{"formula": "Ti2TaSn", "sg": "Fm-3m, no. 225", "xc": "DFT-r2SCAN", "net moment [μB per atom]": 0.0}
{"formula": "pyrite-type MgSe2", "xc": "DFT-r2SCAN", "net moment [μB per atom]": 0.0}
{"formula": "alpha-bismuth orthotantalate", "xc": "DFT-r2SCAN", "net moment [μB per atom]": 0.0}
{"formula": "dysprosium(III) oxide (Dy2O3)", "sg": "P-3m1, no. 164", "xc": "PBE0", "remark": "4f moments left out", "net moment [μB per atom]": 0.0}
{"formula": "monoclinic Cu2SiS3", "xc": "DFT-r2SCAN", "net moment [μB per atom]": 0.0}
{"formula": "Na3WN3", "sg": "Cc, no. 9", "xc": "DFT-r2SCAN", "net moment [μB per atom]": 0.0}
{"formula": "Y3Zr2Sb3", "sg": "P63/mcm, no. 193", "xc": "r²SCAN+rVV10", "net moment [μB per atom]": 0.0}
{"formula": "Sc2BiP", "sg": "P63/mmc", "xc": "r²SCAN+rVV10", "net moment [μB per atom]": 0.0}
{"formula": "barium titanium oxide (BaTiO3)", "sg": "Amm2, no. 38", "xc": "r²SCANh", "net moment [μB per atom]": 0.0}
{"formula": "lime (calcia)", "xc": "r²SCAN0", "net moment [μB per atom]": 0.0}
{"formula": "thallium pyrovanadate (Tl4V2O7)", "sg": "P-3m1, no. 164", "xc": "DFT-HSE06", "net moment [μB per atom]": 0.0}
{"formula": "Ra2Mn2Sb2O", "sg": "P63/mmc, no. 194", "xc": "r²SCAN+rVV10", "net moment [μB per atom]": 0.0}
{"formula": "Fe5Ge2B", "sg": "I4/mcm, no. 140", "xc": "DFT-r2SCAN", "remark": "the magnetic order is undecided", "net moment [μB per atom]": 1.4}
{"formula": "SrCu2SiSe4", "sg": "I222", "xc": "DFT-r2SCAN", "net moment [μB per atom]": 0.0}
{"formula": "Ag2S3", "sg": "Fdd2", "xc": "HSEsol", "net moment [μB per atom]": 0.0}
{"formula": "Heusler Cu2HfAl", "sg": "Fm-3m, no. 225", "xc": "DFT-r2SCAN", "net moment [μB per atom]": 0.0}